Q: What does MS0 give for MnSiGe (Fmm2) (remark: doubtful: it includes the strain energy of another functional's geometry)?
A: The energy relative to the composition-weighted average of MnSi$_{2}$ and MnGe$_{2}$ in their I4/mmm forms is 34.06 meV per atom.

Task: estimate the PBEsol result for Zn$_{3}$Zr$_{2}$Hf (P4/mmm).
Answer: mean atomic volume 17.7 Å³/atom

Q: What does r2SCAN+SOC give for the $\mathrm{I_{Te}}$ defect (site 2 of 2) in Nb$_{2}$Te (C2/m) (1/12 substitution) (remark: doubtful: it includes the strain energy of another functional's geometry)?
A: The ΔE$_{sub}$ is 1.08 eV.

Task: estimate the HISS+SOC result for the (11-20) face of TaCaN$_{2}$ (R-3m) (9.4 Å thick film).
Answer: work function φ 2.15 eV

Task: estimate the revTPSS result for the neutral $\mathrm{V_{Zr}}$ defect (3-fold site) in Zr$_{3}$C$_{2}$S (P6$_{3}$/mmc) (relative to the pure elements, supercell of 48 atoms) (remark: doubtful: it includes the strain energy of another functional's geometry).
Answer: defect formation enthalpy ΔH$_{f}$ 5.29 eV

Task: estimate the r²SCAN result for the (110) face of ZnRh$_{2}$B (Cmcm) (5.6 Å thick film).
Answer: surface energy γ 2.17 J/m^2

Task: estimate the HSE06 result for a sheet of FeGeOSe (Pca21) (1 layer) (remark: not the ground state).
Answer: ionization potential (IP) 5.18 eV

Q: What does r²SCAN give for the $\mathrm{Zr_{Al}}$ defect in silver aluminum telluride (AgAlTe$_{2}$) (I-42d) (1/10 substitution)?
A: The calculated energy gap between occupied and unoccupied states is 0.662 eV.